Calculated properties

* ZnPtHf (space group Cmcm), (001) face: r2SCAN surface energy 1.7 J/m²
* Zn₂SrP₂ (space group P-3m1), (01-11) face: r2SCAN surface energy 0.5 J/m²
* Al₂GaFe₃ (space group P6₃/mmc), (0001) face: r2SCAN surface energy 1.8 J/m²
* IrMnY (space group Imma), (110) face: r2SCAN surface energy 1.7 J/m²